Calculated properties

Q: What does B3LYP-D4/C-PCM with 12 explicit outer waters give for aqueous [Cd(CH2N5)(OH)(H2O)4] (octahedral, singlet, ligand bound by 1 ring N; ligand, in any protonation state: 5-aminotetrazolate)?
A: The mean length of the bonds between Cd and the ligand's endocyclic N is 2.286 Å, the mean Cd–O(hydroxo) distance is 2.205 Å, the average Cd–OH₂ bond length is 2.429 Å, the number of solute–H···OH₂ hydrogen bonds to the outer waters is 7 and the H-bond count with outer waters (solute as acceptor) is 6.

Q: What does transition-state theory on rev-vdW-DF2//r2SCAN+rVV10 give for the reaction O-Ga(NMe2)2* + H2O → O-Ga(NMe2)(OH)* + HNMe2 (co-reactant's ligand exchange; following O-H* + Ga(NMe2)3 → O-Ga(NMe2)2* + HNMe2; the grafted Ga is bonded to one O and one OH of the surface) on hydroxylated rutile SnO2(110) (4.7 terminal OH nm⁻², 4.7 bridging OH nm⁻²) (1.29 nm² supercell) (remark: r2SCAN+rVV10 missed its lab check on barriers; a barrierless path may exist; a structure isn't fully relaxed; charge probably enters the slab's conduction band, so it's sensitive to the k-mesh and method; sensitive to the slab's thickness; the products lie above the transition state; the reference surface relaxed to a lower form; the starting surface has a lower form; the surface rearranged as it relaxed)?
A: The common logarithm of the rate constant in s⁻¹ for the adsorbed reactant to cross the barrier at 100 °C is 9.1, the common logarithm of the rate constant in s⁻¹ for the adsorbed reactant to cross the barrier at 200 °C is 9.8 and the common logarithm of the rate constant in s⁻¹ for the adsorbed reactant to cross the barrier at 300 °C is 10.3.

Task: estimate the LAK on r2SCAN geometries result for an In atom (bonded to 6 O at 2.11 to 2.33 Å) in amorphous indium gallium zinc oxide with an atomic ratio of In:Ga:Zn = 4:1:1 (pristine, quenched model 5) (remark: such values missed their lab check, which had only other elements; a learned potential made the glass; the sign means little, as η is near 1).
Answer: QCC C_Q for In-115 -90 MHz

Q: What does B3LYP-D4/C-PCM give for the first intermediate in the aqueous cleavage of the Si-Si bond of SiH(OSiH3)(SiH3)-SiH3 (a cluster model of silicon's native oxide) by water (helped by NH3) (3 further explicit waters, etchant at 1 mol/L, associative path; at this point: adduct)?
A: The Si(central)–Si(leaving) bond length is 2.353 Å.